Calculated properties

crystal	symmetry	case	functional	remark	result
InAgMgTe3	Cm	-	DFT-PBEsol	-	shear modulus (VRH average) 12.67 GPa; aggregate Young's modulus Y (VRH) 34.44 GPa; ν (Hill average) 0.359; speed of sound (longitudinal, polycrystalline) 3.312 km/s; polycrystalline transverse sound velocity 1.553 km/s
In3AgLa2	P3m1	-	SCAN+rVV10	-	calculated bandgap energy 0.00 eV
Ta3C2	P4/mbm	-	PET-OMat-S (machine-learned potential)	-	elastic stiffness c44 97.53 GPa; maximum zone-centre vibrational frequency of the computational cell 541.4 1/cm; ν (Hill average) 0.318; speed of sound (longitudinal, polycrystalline) 5.199 km/s; polycrystalline transverse sound velocity 2.688 km/s; θD^el 388.6 K
VSr3AsO8	R3m	-	DFT-r2SCAN	-	maximum zone-centre vibrational frequency of the computational cell 898.0 1/cm
TiNi2Si	P63/mmc	-	SCAN	-	electronic density of states near the Fermi level (within about 0.2 eV) 0.631 states/eV per atom
NaAgIn2S2Te2	C2	-	DFT-r2SCAN	-	enthalpy of formation -0.68 eV atom⁻¹
Ga3BP4	R3m	-2% strain applied along the [0001] axis	BEEF-vdW	-	strain-induced change in total energy 4.547 meV atom⁻¹; tension-positive uniaxial stress -3.883 GPa
InAl2P2Bi	Cm	-	PET-OMAD-S (machine-learned potential)	-	lowest optical phonon frequency at Γ (imaginary shown as negative) 52.42 1/cm; isotropic average of the lattice thermal conductivity tensor at 300 K 9.887 W/m·K; average lattice thermal conductivity of the isotopically pure crystal at 300 K 9.892 W/m·K
La2TiNbGe2	P-4m2	+2% biaxial strain in the (001) plane, other dimensions held	MACE-MPA-0 (machine-learned potential)	without LO-TO splitting	maximum zone-center phonon frequency (no LO-TO splitting) 183 1/cm
AuNb3Ta	Cm	-	DFT-PBEsol	-	mean atomic volume 17.5 Å3/atom
SnCuAu2	R3m	-1.5% (10-10) biaxial strain	vdW-DF-cx	-	mean atomic volume 18.9 Å3/atom
GaInS3	Cmc21	-3% [100] uniaxial strain, lateral dimensions fixed	r²SCAN+D3(BJ)	-	strain-induced change in total energy 7.884 meV atom⁻¹; tension-positive uniaxial stress -3.909 GPa
InGa2NAs2	Cm	-	DFT-HSE06	-	calculated bandgap energy 0.00 eV
In2ScYN4	Cmmm	-	TM	doubtful: the gap is so narrow that the bands may be crossed or inverted	calculated bandgap energy 0.10 eV
AlGa3Se4F4	P3m1	-	r²SCAN+D3(BJ)	-	bulk modulus 33 GPa
LaCa2S3	P-3m1	-	DFT (LDA)	-	enthalpy of formation -2.33 eV atom⁻¹